{"compound": "Na2ZrBr6", "space_group": "R-3", "system": "(0001) surface, against: CdTe", "method": "band alignment (HSE06, as a correction to r²SCAN+rVV10)", "barrier for electrons from CdTe by HSE06 at the most stable face [eV]": 0.11, "barrier for holes from CdTe by HSE06 at the most stable face [eV]": 2.16, "limiting barrier from CdTe by HSE06 [eV]": 0.11}